Simulation summary

Q: What does GGA-PBE give for the (0001) surface of LiIn2 [P-3m1] (21.7 Å film)?
A: The calculated band gap is 0.0 eV.

Task: estimate the r²SCAN result for In2GaAl3SbAs5 [Cm, monoclinic].
Answer: electron band mass 0.08 mₑ

Q: What does r²SCAN+D3(BJ)-ATM give for a potassium fluorotitanate(10-10) slab [P-3m1, trigonal] (d_slab = 14.8 Å) (remark: doubtful: it includes the strain energy of another functional's geometry)?
A: The E_surf is 0.3 J/m².

As measured, AlAs (F-43m) has an ionisation energy of 6 eV.
Q: What does HSE06@PBE give for an aluminum arsenide(110) slab (d_slab = 14.2 Å)?
A: The ionization energy is 5.7 eV.

Q: What does GGA-PBEsol give for a neutral ruthenium vacancy (VRu) in MoRu [P-6m2, hexagonal] (36-atom supercell at +1.2% (0001) epitaxial strain)?
A: The mean radial displacement of the defect's first coordination shell (positive outward) is -0.005 Å and the largest displacement magnitude among host-lattice atoms is 0.058 Å.

Q: What does r²SCAN give for the (100) surface of Sn3Si2CGe4 [Imm2] (8.0 Å film)?
A: The density of states within about 0.2 eV of the Fermi energy is 0.365 states/eV per atom.

Q: What does GGA-PBE give for La3Si2N3O4 [Immm]?
A: The lattice parameter a is 3.637 Å, the b is 3.725 Å and the cell length c is 21.35 Å.

Task: estimate the GGA-PBEsol result for Ga4Sc2AlInO12 [P1, triclinic].
Answer: average distance d_avg from In to the 4 nearest atoms 2.135 Å